| Crystal | Space group | System | Method | Remark | Result |
|---|---|---|---|---|---|
| TaN | P-6m2 | free-standing 2.94 nm thick (11-20) film, 20 atomic layers, 300 K, current along [0001] | PBEsol on rescaled r2SCAN geometries | not checked against measurements | ballistic conductance per width 7.16 G₀/nm; ballistic conductance per cross-sectional area 0.190 ×10¹⁵ S/m²; ratio to the bulk's ballistic conductance per area 5.94; ratio to the bulk's conductivity (at the same constant relaxation time) 5.52; share of the ballistic conductance in the majority spin channel 58 % |
| tantalum phosphide | No. 109 | free-standing (100) nanofilm (thickness 1.83 nm), 11 atomic layers thick, [010] transport direction, T = 300 K | RPBE on rescaled r2SCAN geometries | not checked against measurements; functionals differ widely on its moments | ballistic conductance per width (Fermi level shifted by -0.2 eV) 6.25 G₀/nm; ballistic conductance per width (Fermi level shifted by -0.1 eV) 5.63 G₀/nm; ballistic conductance per width (Fermi level shifted by +0.1 eV) 3.68 G₀/nm; ballistic conductance per width (Fermi level shifted by +0.2 eV) 4.19 G₀/nm |